First-principles data

Crystal & Case & Method & Remark & Result \\
\hline
amorphous InGaZnO4 (cooled at 270 K/ps) & O atom (bonded to 1 In, 1 Ga and 2 Zn; 2.81 Å from the defect) at an O vacancy holding one H (charge +1; as H on metal; the missing O was bonded to 1 In, 1 Ga and 2 Zn; nearest metals Ga at 1.9 Å, Zn at 2.0 Å, In at 2.1 Å, Zn at 2.6 Å and Ga at 3.5 Å) & LAK on r2SCAN geometries & such values missed their lab check; a learned potential made the glass & ¹⁷O NMR quadrupolar coupling parameter C_Q -2.89 MHz \\
α-cristobalite SiO2(101) surface with 4.9 single silanol groups per nm² & O atom (in C9H17N2O3Zr; bonded to H and O; accepting an H bond from O, donating an H bond to O) of the adsorbed product of the step O-Zr(C5H5)(NMe2)2* + O3 → O-Zr(C5H5)(NMe2)(NMeCH2-OOOH)* (earlier: ZrCp(NMe2)3 binds at O-H and loses NMe2 as HNMe2), surface coverage 0.61 nm⁻² & r2SCAN ΔSCF on r2SCAN+rVV10 geometries & its lab check passed, but had no case like this; the product may have lower forms; less sure, as electrons probably drifted into a level that the hole pulls down & O 1s core ionization energy (relative to the vacuum level of the surface with no adsorbate, calibrated using one experimental peak) 539.14 eV; O 1s binding energy shift relative to the substrate peak 1.16 eV; final-state component of the O 1s CLS (referenced to the substrate line) -0.30 eV \\